Calculated properties

Formula  Space group  Theory  Remark  Formation energy per atom [eV per atom]
Al3GaIn4Sb8  P-4m2, #115  PET-OMat-S (machine-learned potential)  -  -0.12
MgCd2SeTe2  P3m1, #156  WC  doubtful: it includes the strain energy of another functional's geometry  -0.60